DFT results

tetragonal Sr3CdIn2 [P4/mmm] by PET-OMat-S (machine-learned potential) => cell volume per atom 33.9 A^3/atom